DFT results

| Crystal | Symmetry | Method | Remark | Energy relative to the P4/nmm order [meV/atom] |
|---|---|---|---|---|
| tetragonal ordered AgI0.5Br0.5 | P4/mmm | DFT-LDA | doubtful: it includes the strain energy of another functional's geometry | 1.590 |
| Nb2CN | I4/mmm | PW91 | doubtful: it includes the strain energy of another functional's geometry | -5.909 |